First-principles data

SrFe₂ZrO₆ [Pmn2₁], (010)-oriented surface, 11.0 Å thin film
functional: PBEsol
remark: not the ground state
magnetic moment: 0.7 μ_B/atom

Pt₃Ni₅ [Cmmm], neutral Oᵢ, 32-site supercell
functional: r2SCAN
remark: doubtful
total spin moment per cell: 22.41 μB

Pd₆Ga₈Al [R3̄]
functional: r2SCAN+SOC
density of electronic states g(E) within roughly 0.4 eV on either side of the Fermi level: 0.234 states/eV per atom

D019 Ni₃Sn, Li_Ni, 1-in-18 replacement
functional: r2SCAN
substitution energy E_sub: -0.2 eV

YScCSe [P6₃mc], neutral Yᵢ, 32-site supercell
functional: r2SCAN+SOC
density of electronic states g(E) within roughly 0.4 eV on either side of the Fermi level: 0.259 states/eV per atom

Al4NAs3 [C2], neutral N-on-As antisite (site 1 of 2), 48-atom cell, from the pure elements
functional: PET-OMAD-S (machine-learned potential)
formation enthalpy: -1.6 eV

La₂NiCuGe₂ [P6̄m2], (112̄0)-oriented surface, 8.3 Å thin film
functional: MS1
density of electronic states g(E) within roughly 0.2 eV on either side of the Fermi level: 0.858 states/eV per atom

TaVGe [P6̄2m], Cr_V, 1-in-9 replacement
functional: r2SCAN
substitution energy E_sub: 0.7 eV

MgVF₆ [R3̄], S_F, 1-in-24 replacement
functional: r2SCAN
remark: doubtful: the cells may differ in a second way, such as a distortion that only some of them made, so their differences needn't come from the stated change
density of electronic states g(E) within roughly 0.4 eV on either side of the Fermi level: 0.092 states/eV per atom

Y₃Cu₂Ga₇ [C2/m]
functional: r2SCAN
a-axis lattice constant: 9.388 Å
b-axis length: 5.416 Å
lattice constant c: 8.926 Å

Ru₂Al₃ [I4/mmm], Co_Ru, 1-in-10 replacement
functional: mBEEF
density of electronic states g(E) within roughly 0.4 eV on either side of the Fermi level: 0.249 states/eV per atom

Sc₃Pd₂In₄ [P6̄], neutral Sc_In (9-fold site), 27-atom supercell, elemental reference states
functional: MACE-MPA-0 (machine-learned potential)
formation enthalpy: 0.8 eV